| Crystal | Space group | Case | Theory | Remark | Magnetic moment per atom [μ_B/atom] |
|---|---|---|---|---|---|
| Pt2NiCu3 | I41/amd | (001) surface, 5.5 Å film | PBEsol | doubtful | 0.2 |